Task: estimate the rev-vdW-DF2 result for CH2NC* decomposition to CH2* + CN* on an Ni-terminated δ-Ni2Si(100) slab with axes labelled so that b < a < c.
Answer: transition-state N–C bond length for the bond being broken 1.92 angstrom, ν_imag of the transition state (magnitude, slab frozen) 388 cm^-1, total net Bader charge of the adsorbed species in the TS geometry -0.64 e and ΔE_ZPE‡ for the forward reaction -0.07 eV

Q: What does rev-vdW-DF2 give for decomposition of adsorbed CH2NC to adsorbed CH2 and adsorbed CN on the Cu(111) surface?
A: The transition-state N–C bond length for the bond being broken is 1.98 angstrom, the ν_imag of the transition state (magnitude, slab frozen) is 405 cm^-1, the total net Bader charge of the adsorbed species in the TS geometry is -0.74 e and the ΔE_ZPE‡ for the forward reaction is -0.09 eV.